gaseous CuH(acac)⁺, singlet, rearranged, cation of: (acetylacetonato)hydridocopper | ωB97X-D3(BJ) | shortest Cu-H distance 2.795 Å | shortest Cu-O distance 1.938 Å
gaseous CuH(hfac)⁺, singlet, rearranged, cation of: (hexafluoroacetylacetonato)hydridocopper | ωB97X-D3(BJ) | shortest Cu-H distance 2.843 Å | shortest Cu-O distance 1.972 Å